First-principles data

| formula | system | method | remark | binding energy E<sub>b</sub> of the hafnium 4f7/2 level with respect to the vacuum level of the surface without adsorbates (calibrated to one measured line) [eV] |
|---|---|---|---|---|
| clean m-HfO<sub>2</sub>(001) | surface Hf atom (bonded to 6 O; 0.9 Å below the adsorbate-free surface's top heavy atom) beside reacted SiF4 (split into F3Si (on Hf and O) and F (on Hf)), adsorption density 0.95 nm⁻² | HSE06 ΔSCF on r2SCAN+rVV10 geometries | its lab check passed, but had no case like this; the surface is metastable, as it has a lower form; its calibration, in a metal, may not carry over; other products may be lower; less sure for a transition metal in a compound | 22.12 |